DFT results

When Ni₂FePt (Pmmm) is calculated with DFT (PBEsol) (remark: not the ground state), the density of states within about 0.4 eV of the Fermi level is 1.431 states/eV per atom and the largest spin moment on one atom is 2.721 μB.
We ran DFT (PBEsol) on Si₃P₄ (Fd3̄m) (remark: doubtful) and found that its density of states within about 0.4 eV of the Fermi level is 0.342 states/eV per atom.
We ran DFT-LDA on Nb₃Li₂S₆Te (Amm2) and found that its density of states within about 0.4 eV of the Fermi level is 0.331 states/eV per atom.
When Si₆C₅ (C2/m) is calculated with vdW-DF-cx, the density of states within about 0.4 eV of the Fermi level is 0.236 states/eV per atom.
When Al₂NiRu (Pmmm) (ordered, space group P4/mmm, 33% unlike pairs) is calculated with DFT (PBEsol), the density of states within about 0.4 eV of the Fermi level is 0.380 states/eV per atom and the energy relative to the Cmmm order is 22.18 meV/atom.
When Ni₂CoMn (Pmmm) (-3% [100] uniaxial strain) is calculated with DFT-LDA, the density of states within about 0.4 eV of the Fermi level is 1.408 states/eV per atom and the largest spin moment on one atom is 2.555 μB.
We ran GFN1-xTB (tight binding) on Ti₅TlS₈ (C2/m) ((001) in-plane biaxial strain of +1.2%) and found that its density of states within about 0.4 eV of the Fermi level is 2.241 states/eV per atom, its energy relative to the unstrained cell is 1.603 meV/atom and its mean in-plane stress, positive in tension is 0.974 GPa.
When C14 Co₂Nb is calculated with TPSS, the density of states within about 0.4 eV of the Fermi level is 1.486 states/eV per atom, the spin polarisation near the Fermi level is -10.81 % and the largest spin moment on one atom is 1.080 μB.
We ran WC on Ni₃PtSi₄ (Cmc2₁) (+0.8% [010] uniaxial strain) and found that its density of states within about 0.4 eV of the Fermi level is 0.293 states/eV per atom, its energy relative to the unstrained cell is 0.511 meV/atom and its uniaxial stress, positive in tension is 1.318 GPa.
When MoTi₂VSi₈ (P4/mmm) is calculated with r2SCAN meta-GGA, the density of states within about 0.4 eV of the Fermi level is 0.385 states/eV per atom.
We ran GFN1-xTB (tight binding) on W₃NbS₈ (Imm2) and found that its density of states within about 0.4 eV of the Fermi level is 0.308 states/eV per atom.
When Nb₃HfO₈ (C2/m) (lattice parameters set to HfV₃O₈ values) is calculated with SCAN, the density of states within about 0.4 eV of the Fermi level is 0.501 states/eV per atom.